Simulation summary

According to r2SCAN+rVV10, an uncharged 180° domain wall in an SnS-type monolayer of SnS (at +2% strain along the armchair axis with the other axis held, started on a row with an upper metal, two walls per 6 cells) (remark: not checked against measurements; the wall may be at a saddle, and functionals differ widely) has a wall energy (negative if stripes are preferred) of 71.40 meV/Å and a peak polar displacement between the walls as a share of the uniform layer's of 1. According to DFT-LDA, an uncharged 180° domain wall in a CuInP2S6-type monolayer of CuInP2S6 (at +4% biaxial strain, started between two rows of mobile ions, two walls per 2 cells) (remark: not checked against measurements; the wall may be at a saddle, and functionals differ widely) has a wall energy (negative if stripes are preferred) of -12.02 meV/Å and a peak polar displacement between the walls as a share of the uniform layer's of 1.03. At the r2SCAN+rVV10 level, an uncharged 180° domain wall in an NbOI2-type monolayer of NbOI2 (at +4% strain along the metal-oxygen chain axis with the other axis held, started between two pairs of chains, two walls per 4 cells) (remark: not checked against measurements; the wall may be at a saddle, and functionals differ widely) shows a wall energy (negative if stripes are preferred) of 0.83 meV/Å, a wall width (from the steepest gradient between rows) of 4.4 Å and a peak polar displacement between the walls as a share of the uniform layer's of 1. According to DFT (PBEsol), an uncharged 180° domain wall in an NbOI2-type monolayer of NbOBr2 (at +4% strain along the metal-oxygen chain axis with the other axis held, started between two pairs of chains, two walls per 4 cells) (remark: not checked against measurements; the wall may be at a saddle, and functionals differ widely) has a wall energy (negative if stripes are preferred) of 1.15 meV/Å, a wall width (from the steepest gradient between rows) of 4.0 Å and a peak polar displacement between the walls as a share of the uniform layer's of 1. At the DFT-LDA level, an uncharged 180° domain wall in a CuInP2S6-type monolayer of CuInP2Se6 (at +4% biaxial strain, started between two rows of mobile ions, two walls per 4 cells) (remark: not checked against measurements; the wall may be at a saddle, and functionals differ widely) shows a wall energy (negative if stripes are preferred) of -9.04 meV/Å, a wall width (from the steepest gradient between rows) of 5.7 Å and a peak polar displacement between the walls as a share of the uniform layer's of 1.03.